Simulation summary

rev-vdW-DF2 gives the band of the Si-O stretch of O bonded to Mo and Si (mixed with the antisymmetric Mo-O stretch of O bonded to Mo and Si; one mode per cell) at the reacting site after the step O-H* + O-MoOCl3* → (O)2MoOCl2* + HCl (earlier: MoOCl4 binds at O-H and loses Cl as HCl) on a-SiO2 (4.1 OH/nm²) (1.5 nm² supercell) (remark: not checked against measurements; one small patch, and a learned potential made the glass; the product may have lower forms) an out-of-plane IR intensity per cell of 36 km/mol.

r2SCAN+rVV10 gives the band of the wag of AsH2 bonded to Si (one mode per cell) at the reacting site after the step AsH3(g) → AsH2* + H* (at two bonded surface atoms (bare Si and bare Si)) on H-terminated Si(110) (apart from the reaction site) (1.3 nm² supercell) (remark: not checked against measurements; the product may have lower forms) an out-of-plane IR intensity per cell of 3.3 km/mol.

PBEsol gives the band of the bend of NH bonded to Ru and Si (the lower in wavenumber of 2 such; one mode per cell) at the reacting site after the step N-H* + RuCp2 → N-Ru(C5H5)* + CpH on β-Si3N4(0001) functionalized with NH2 at 6.0/nm² and NH at 6.0/nm² (1.5 nm² supercell) (remark: not checked against measurements; the product may have lower forms; less sure, as it couples to atoms that were held; rough, from few k-points) an IR intensity per cell summed over both in-plane directions of 60 km/mol.

rev-vdW-DF2 gives the band of the rock of CH3 bonded to Sn (the lower in wavenumber of 2 such; 3 modes per cell) at the reacting site before the step O-SnMe3* + H2O → O-SnMe2(OH)* + CH4 (earlier: SnMe4 binds at O-H and loses Me as CH4) on a-InGaZnO4 (6.9 OH/nm²) (1.2 nm² supercell) (remark: not checked against measurements; one small patch, and a learned potential made the glass) an out-of-plane IR intensity per cell of 1.7 km/mol.